Simulation summary

Task: estimate the hybrid DFT (HSE06) result for Mn$_5$HgSe$_3$Te$_3$ in P3m1, #156 (remark: doubtful).
Answer: computed band gap 0.67 eV

Q: What does PBEsol+DMFT give for V5Ge3 in P63/mcm (-3% biaxial strain in the (0001) plane)?
A: The computed band gap is 0.00 eV.
As measured, unstrained V5Ge3 (I4/mcm) has a band gap of 0 eV (metallic, no gap).

Task: estimate the vdW-DF-cx result for NbMn2Te6 in C2/m (+1.6% biaxial strain in the (010) plane).
Answer: computed band gap 0.00 eV

Q: What does HSE12 give for BaHOBr in P6$_3$mc, #186?
A: The computed band gap is 6.24 eV.